First-principles data

clean (110) surface of tungsten in comparison with amorphous HfO2 bearing 6.7 OH per square nanometer, initial uptake of tetrakis(dimethylamido)hafnium after the inhibitor pyrrole (100 Pa; a layer with a one-molecule gap in each cell wherever it stays), precursor pressure of 10 Pa; transition-state theory on rev-vdW-DF2//r2SCAN+rVV10 (no better than guessing on published processes) (remark: this method missed its lab check on sticking probabilities; first steps on ideal surfaces, not a film's selectivity; one patch of a glass that a learned potential made; this approach missed its lab check on selectivity; uptake on HfO2 is rough; uptake on W(110) may be too low); log10 of the ratio of the uptake rate on W(110) to that on HfO2 at 150 °C -1.6